Calculated properties

reaction Si(CH3)2(OC(CF3)(CHC(CF3)(O)))* → hfac* + Si(CH3)2* on Ir(111), hfac: hexafluoroacetylacetonate by r2SCAN+rVV10//rev-vdW-DF2 (remark: the same calculation in rev-vdW-DF2 missed its lab check) => forward activation barrier from the adsorbed reactant 0.84 eV
CHC(O)CF(O)O(a) → CHC(O)CFO(a) + O(a) on the Cu(111) facet by rev-vdW-DF2 (remark: this method missed its lab check) => forward activation barrier from the adsorbed reactant 0.29 eV
surface reaction RhH(PF₃)* → Rh(PF₃)* + H* on the Si-terminated MnP-type RhSi(011) surface (axes b < a < c) by optB88-vdW//rev-vdW-DF2 (remark: the same calculation in rev-vdW-DF2 missed its lab check) => forward activation barrier from the adsorbed reactant 0.71 eV
reaction Ta((CH3)3CN)(CH3NCH2)(N(CH3)2)2* → Ta((CH3)3CN)(N(CH3)2)2* + CH3NCH2* on Si-terminated TaSi2(10-12) by RPBE//rev-vdW-DF2 => forward activation barrier from the adsorbed reactant 1.13 eV
elementary step CCHCHCC(CHC)CHO* + * → CCHCCHO* + CCHCHC* on Ru(101̄5) by r2SCAN+rVV10//rev-vdW-DF2 (remark: the same calculation in rev-vdW-DF2 missed its lab check) => forward activation barrier from the adsorbed reactant 0.55 eV
reaction MoCl* → Mo* + Cl* on Si-terminated tetragonal MoSi2(112) precovered with 7.3 Si per nm², slab cell with a surface area of 1.24 nm² by r2SCAN+rVV10//rev-vdW-DF2 (remark: the same calculation in rev-vdW-DF2 missed its lab check on clean surfaces' barriers; the surface itself rearranges; the layer rearranges into a higher form than its reference, and a lower one may exist; the saddle has no imaginary mode on a rigid slab; the search may have missed a lower arrangement of the layer) => forward activation barrier from the adsorbed reactant 0.22 eV
N(CH₃)₂ transfer from adsorbed Al(N(CH₃)₂)(Cp) to the Al/Rh-terminated RhAl(110) surface leaving adsorbed Al(Cp) by RPBE//rev-vdW-DF2 => forward activation barrier from the adsorbed reactant 0.54 eV
the reaction Mo((CH3)3CN)* → Mo(CH3C(CH2)(CH3)N)* + H* on Si-terminated Mo5Si3(110) by r2SCAN+rVV10//rev-vdW-DF2 (remark: the same calculation in rev-vdW-DF2 missed its lab check) => forward activation barrier from the adsorbed reactant 2.19 eV
Al(CH₃)ClI* fragmentation step giving AlClI* + CH₃* on a θ-CuAl₂(001) slab terminated by Al by RPBE//rev-vdW-DF2 => forward activation barrier from the adsorbed reactant 0.90 eV, apparent activation barrier, referenced to the gas-phase reactant -0.15 eV
the reaction SiF3I* → SiF3* + I* on Ru/Si-terminated CsCl-type RuSi(110) by r2SCAN+rVV10//rev-vdW-DF2 (remark: the same calculation in rev-vdW-DF2 missed its lab check) => forward activation barrier from the adsorbed reactant 0.37 eV, apparent activation barrier, referenced to the gas-phase reactant -0.24 eV
CH₂NC(ads) → CHNC(ads) + H(ads) on CoSi(100) with mixed Co/Si termination by RPBE//rev-vdW-DF2 => forward activation barrier from the adsorbed reactant 0.59 eV
the reaction CCCHCHCC* → CCCHCCC* + H* on Mo(321) by r2SCAN+rVV10//rev-vdW-DF2 (remark: the same calculation in rev-vdW-DF2 missed its lab check) => forward activation barrier from the adsorbed reactant 1.02 eV
reaction Ti(HN(CH3)2)(NH2)(Cp)* → Ti(NH2)(Cp)* + HN(CH3)2* on N/Ti-terminated TiN(100) by rev-vdW-DF2 (remark: this method missed its lab check) => forward activation barrier from the adsorbed reactant 0.24 eV
BH₂Cl(a) → BHCl(a) + H(a) on the Ni(111) facet by r2SCAN+rVV10//rev-vdW-DF2 (remark: the same calculation in rev-vdW-DF2 missed its lab check) => forward activation barrier from the adsorbed reactant 0.33 eV, apparent activation barrier, referenced to the gas-phase reactant -1.93 eV
surface decomposition of SiF₂I* to SiFI* + F* on the Si termination of CoSi₂(111) by rev-vdW-DF2 (remark: this method missed its lab check) => forward activation barrier from the adsorbed reactant 0.54 eV
dissociation Al(C₂H₅)(acac)* → Al(C₂H₅)* + acac* on the Al/Ir-terminated IrAl(110) surface, acac: acetylacetonate by RPBE//rev-vdW-DF2 (remark: the saddle has no imaginary mode on a rigid slab; the surface itself rearranges; a much lower path may exist) => forward activation barrier from the adsorbed reactant 1.28 eV